Simulation summary

Compound, Symmetry, Case, Functional, Remark, Result
MgY2SiN4, I-42m, -, PBEsol, -, hole mass (harmonic mean over directions) 1.465 m_e; shear modulus (Hill average) 31.35 GPa; Young's modulus (Hill average) 86.67 GPa; elastic constant C11 184.2 GPa; elastic constant C12 96.12 GPa
SrAuO2, C2/m, "under uniaxial strain of -1.5% in the [010] direction, other dimensions fixed", MS-B86bl, doubtful, hole mass (harmonic mean over directions) 1.504 m_e
ZrSiC2, P3m1, (0001) in-plane biaxial strain of +1.5%, PBEsol, -, "hole mass (harmonic mean over directions) 0.440 m_e; energy relative to the unstrained cell 4.749 meV/atom; mean in-plane stress, positive in tension 3.986 GPa"
BaBiLiSSe2, Cmcm, -, LDA, -, hole mass (harmonic mean over directions) 0.364 m_e
MnZnF4, Pnc2, -, r2SCAN, not the ground state; doubtful, hole mass (harmonic mean over directions) 3.392 m_e
ordered Ga0.5Al0.5Se, P-6m2, -, LDA, -, hole mass (harmonic mean over directions) 0.280 m_e
Ba2ZrPdO6, Fm-3m, -, PBEsol, doubtful, hole mass (harmonic mean over directions) 2.363 m_e
C4H4Cl2, P-1, -, r2SCAN+D4, -, hole mass (harmonic mean over directions) 3.457 m_e
ordered RbAuSe0.5S2.5, C2, -, TPSS, doubtful, hole mass (harmonic mean over directions) 1.725 m_e
NaCu2VS4, P-42m, +1.2% uniaxial deformation along [110], HSE06, doubtful, hole mass (harmonic mean over directions) 0.765 m_e
RbMg4Bi3, P4/mmm, -, r2SCAN+D4, -, hole mass (harmonic mean over directions) 0.445 m_e
ordered Ga0.25Sc0.25Al0.5N, I-4m2, -, optB86b-vdW, -, hole mass (harmonic mean over directions) 0.440 m_e
RbIn3I4, Cmmm, -, PBEsol, doubtful, hole mass (harmonic mean over directions) 0.234 m_e
CsIBr2, P6_3/mmc, -, PBEsol, -, hole mass (harmonic mean over directions) 1.805 m_e; elastic constant C11 8.27 GPa; elastic constant C12 6.27 GPa; elastic constant C13 5.83 GPa; elastic constant C33 10.01 GPa
Al2Hf2O7, C2/m, -, v2-sregTM, -, hole mass (harmonic mean over directions) 1.668 m_e
C6H4N2O, P2_1/c, under an applied pressure of 1 GPa, mTASK, doubtful, hole mass (harmonic mean over directions) 4.235 m_e